We ran r2SCAN+U on K2CuP4O12 (Cc) and found that its magnetisation is 0.045 T.
We ran r2SCAN+rVV10 shifted to the HSE06 gap on KGeVTe3 (P21/m) and found that its refractive index at long wavelengths is 3.56, its electronic permittivity is 12.7, its refractive index at 589 nm is 3.37, its birefringence at long wavelengths is 1.238, its birefringence at 589 nm is 0.691 and its onset of direct absorption at 1 per μm is 0.65 eV.
When KMnP2Se7 (P1) is calculated with r2SCAN+rVV10, the band centre from the Fermi level (filled shells, Se 4p) is -2.97 eV.
When As2Cs2O5 (P1) is calculated with r2SCAN shifted to the HSE06 gap, the onset of direct absorption at 1 per μm is 5.47 eV, the calculated onset above band gap is 0.17 eV, the onset of direct absorption at 10 per μm is 5.59 eV, the direct absorption at 589 nm is 0.00 per μm and the efficiency of an ideal solar cell 0.5 μm thick by direct absorption is 0.0 %.
When V2CoIr2CuAl2 (P-4m2) is calculated with r2SCAN + SOC, the magnetic anisotropy constant is 0.53 MJ/m³, the magnetic anisotropy energy is 0.35 meV per magnetic atom, the magnetic anisotropy field is 5.1 T, the magnetic hardness parameter is 3.10, the bound on the energy product is 14 kJ/m³ and the spin magnetisation is 0.26 T.
When Cr2IrMnN (Pmm2) is calculated with r2SCAN meta-GGA, the elastic constant (C44) is 99.9 GPa, the elastic constant (C55) is 92.9 GPa and the elastic constant (C66) is 103 GPa.
We ran r2SCAN+U on F9Li4V2 (P-3c1) and found that its net moment is 0.3 μB per atom.
When Sb3Te6Y (P2_1/m) is calculated with r2SCAN+rVV10, the mean Bader basin volume (Y) is 16.7 Å³, the mean Bader basin volume (Sb) is 26.6 Å³ and the mean Bader basin volume (Te) is 39.4 Å³.
When Co2CrPd6 (Fmmm) is calculated with r2SCAN meta-GGA, the states at the Fermi level is 0.67 per eV per atom.
We ran r2SCAN+U on CuF6K2Ni (P4/mmm) and found that its volume is 13 Å³ per atom.
When PdRuTi2 (P4/mmm) is calculated with r2SCAN meta-GGA, the plasma frequency is 5.17 eV, the rms Fermi velocity is 4.05 ×10⁵ m/s, the resistivity times mean free path is 7.75 ×10⁻¹⁶ Ω m², the lowest plasma frequency is 5.02 eV, the highest plasma frequency is 5.25 eV and the resistivity times mean free path along best axis is 7.25 ×10⁻¹⁶ Ω m².
When AsCrTi (P-62m) is calculated with r2SCAN meta-GGA, the absorption of a small sphere in water (400 to 700 nm) is 13 μm²/μm³ and the absorption of a small sphere in water (700 to 1350 nm) is 4.2 μm²/μm³.
When LaMg4Zn8 (I4/mmm) is calculated with r2SCAN meta-GGA, the mean Bader basin volume (La) is 23.8 Å³, the mean Bader basin volume (Mg) is 7.1 Å³ and the mean Bader basin volume (Zn) is 21.2 Å³.
We ran r2SCAN meta-GGA on As4H3O12Rb (P1) and found that its electrons per atom (filled shells, As 4p) is 1.2, its band centre from the valence band top (filled shells, As 4p) is -5.22 eV, its electrons per atom (filled shells, O 2p) is 4.9 and its band centre from the valence band top (filled shells, O 2p) is -2.48 eV.
We ran r2SCAN+rVV10 on Hg2I4Rb2Sn (I4/mmm) and found that its states at Fermi level with spin-orbit coupling is 0.07 per eV per atom.
When Y2MgNiO6 (P21/c) is calculated with r2SCAN+U, the mean electron mass is 3.40 electron masses.
We ran r2SCAN meta-GGA on Mg2Pd3Sn2 (R3m) and found that its wavelength (dip in reflectance) is 480 nm and its reflectance (dip in reflectance) is 22 %.
We ran r2SCAN+rVV10 on ordered Hg0.5Zn0.5Se (Pna2_1) and found that its electron mass (along c) is 0.061 m_e, its electron mass (along b) is 0.062 m_e and its electron mass (along a) is 0.066 m_e.
When B2FeV2 (P4/mbm) is calculated with r2SCAN meta-GGA, the nearest neighbours (B–B) is 1.76 Å, the nearest neighbours (Fe–B) is 2.24 Å and the nearest neighbours (V–B) is 2.24 Å.
We ran r2SCAN meta-GGA on Ba2In3Ga4Ge (P-4m2) and found that its mean Bader basin volume (Ba) is 27.9 Å³, its mean Bader basin volume (In) is 26.8 Å³, its mean Bader basin volume (Ga) is 23.4 Å³ and its mean Bader basin volume (Ge) is 26.3 Å³.
When Ba2S6TiV (P-3m1) is calculated with r2SCAN meta-GGA, the mean Bader basin volume (Ba) is 26.2 Å³, the mean Bader basin volume (Ti) is 8.6 Å³, the mean Bader basin volume (V) is 8.6 Å³ and the mean Bader basin volume (S) is 26.2 Å³.
When PbRuF7 (P-1) is calculated with r2SCAN+rVV10, the largest spin moment within a sphere is 1.60 μB.
When C2SSe2Y6 (C2/m) is calculated with r2SCAN meta-GGA, the field gradient Vzz (C) is -0.13 ×10²¹ V/m², the field gradient's asymmetry (C) is 0.17, the field gradient Vzz (Se) is -1.03 ×10²¹ V/m², the field gradient's asymmetry (Se) is 0.47, the field gradient Vzz (S) is 0.69 ×10²¹ V/m² and the field gradient's asymmetry (S) is 0.99.
We ran r2SCAN meta-GGA on Ga3Sr4Zn (Imm2) and found that its reflectance (450 nm) is 51 %, its reflectance (550 nm) is 51 %, its reflectance (633 nm) is 51 % and its reflectance (650 nm) is 50 %.
We ran r2SCAN+U+rVV10 on AgCl5CuRb (C2/c) and found that its calculated band gap is 0.3 eV.
We ran r2SCAN+rVV10 on Rb3S6UY2 (C2/m) and found that its volume is 28 Å³ per atom.
When HO6PRbV (Pbca) is calculated with r2SCAN meta-GGA, the volume is 14 Å³ per atom.
When YZr4O9 (P1) is calculated with r2SCAN meta-GGA, the elastic constant (C44) is 96.1 GPa, the elastic constant (C55) is 65.3 GPa, the elastic constant (C66) is 57.8 GPa, the elastic constant (C14) is 4.1 GPa, the elastic constant (C15) is 26.6 GPa and the elastic constant (C16) is -1.3 GPa.
When AlB2-type B2Nb is calculated with r2SCAN meta-GGA, the width of hyperbolic range is 0.00 eV and the mean interband ε2 from 800 to 2500 nm is 28.
We ran r2SCAN+rVV10 on Ba3InN (P-1) and found that its quadrupole coupling size (N) is 0.288 MHz and its highest NQR line (N) is 0.249 MHz.
When CuF4K2 (I4/mmm) is calculated with r2SCAN+U, the nearest neighbours (Cu–F) is 1.91 Å and the nearest neighbours (K–F) is 2.61 Å.
When CMn2ScSi2Y (Cm) is calculated with r2SCAN meta-GGA, the elastic constant (C11) is 197 GPa, the elastic constant (C12) is 69.3 GPa, the elastic constant (C13) is 38.2 GPa, the elastic constant (C22) is 167 GPa, the elastic constant (C23) is 91.2 GPa and the elastic constant (C33) is 184 GPa.